Simulation summary

CsScSe$_{2}$ (R$\bar{3}$m) was studied in r2SCAN-L, where its harmonic average of the effective mass of holes over crystal directions equals 0.449 m_e.
Ti$_{2}$TaZrN$_{4}$ (I4/mmm) was studied in PBEsol, where its enthalpy of formation equals -1.69 eV/atom.
Ti$_{2}$WMoS$_{2}$Se$_{6}$ (Pmm2) (+2% biaxial strain in the (010) plane, other dimensions held) was studied in HSE06+D3(BJ), where its N(E) within ~0.4 eV of E$_{F}$ equals 0.278 states/eV per atom, its strain energy per atom equals 10.78 meV per atom and its average in-plane normal stress (+ tensile, − compressive) equals 4.368 GPa.
ordered CdS$_{0.6}$Te$_{0.4}$ (Imm2) was studied in PBEsol (remark: without LO-TO splitting), where its ω$_{max}$(Γ) equals 287 1/cm.
Within HSEsol, Hg3Zn3S4Se2 (P3m1) is found to have a calculated energy gap of 1.12 eV.
CrN (P$\bar{6}$m2) was studied in HSE06, where its calculated energy gap equals 0.00 eV.
Within PBEsol, RbAgNa$_{2}$SeS (Imm2) is found to have a cell volume per atom of 25.4 Å³ per atom.
Within r2SCAN, MnN (I4/mmm) is found to have a magnetic moment per atom of 0.00 Bohr magnetons per atom.
Hf4AgZn (P4/mmm) was studied in TPSS (remark: doubtful: it includes the strain energy of another functional's geometry), where its enthalpy of formation equals -0.15 eV/atom.
HfInS2 (R-3m) was studied in SevenNet-l3i5 (machine-learned potential), where its enthalpy of formation equals -1.17 eV/atom.
Within HISS, V$_{2}$RhC (R3m) is found to have a N(E) within ~0.2 eV of E$_{F}$ of 0.314 states/eV per atom and a mean magnitude of the group velocity on the Fermi surface of 4.422 10⁵ m/s.
Within r2SCAN, Cs3RbTe2 (P-4m2) (+0.75% biaxial strain in the (001) plane) is found to have a static relative permittivity of 5.9.
Within PBEsol+DMFT, Ti$_{4}$CO (P2/m) (on the lattice of Zr4CO) is found to have a maximum long-time d-shell magnetic moment in the paramagnetic phase of 0.205 μB, a largest instantaneous d-electron local moment of 1.612 μB and a QP mass enhancement of 1.277.
Within HSE06, AlLa$_{2}$Y (I$\bar{4}$m2) is found to have a cell volume per atom of 30.2 Å³ per atom.
Within PET-OMat-S (machine-learned potential), 2H-Ag (+4.5% shear strain between [0001] and [11-20]) is found to have a minimum optical phonon frequency ω$_{min}$ at the Γ point (imaginary modes negative) of 62.36 1/cm.
Within r2SCAN, CaZnP (C2/m) (+1% uniaxial strain along [010]) is found to have a strain energy per atom of 0.522 meV per atom and a longitudinal stress in uniaxial tension (+) or compression (−) of 0.780 GPa.